r2SCAN+rVV10 shifted to the HSE06 gap predicts that triclinic C16H14Cl2N4OZn (No. 2) has an optical absorption edge at 1 μm⁻¹ (direct transitions only) of 4.93 eV, a theoretical absorption onset relative to the band gap of 0.46 eV, an optical absorption edge at 10 μm⁻¹ (direct transitions only) of 5.01 eV, a 589 nm absorption coefficient due to k-conserving transitions of 0.00 per μm and an ideal solar cell efficiency for a 0.5 μm thick absorber with direct absorption only of 0.0 %.

r2SCAN shifted to the HSE06 gap + spin-orbit coupling predicts that monoclinic CsNI (No. 12) has an optical absorption edge at 1 μm⁻¹ (direct transitions only) of 4.33 eV, a theoretical absorption onset relative to the band gap of 0.21 eV, an optical absorption edge at 10 μm⁻¹ (direct transitions only) of 6.07 eV, a 589 nm absorption coefficient due to k-conserving transitions of 0.00 per μm and an ideal solar cell efficiency for a 0.5 μm thick absorber with direct absorption only of 0.0 %.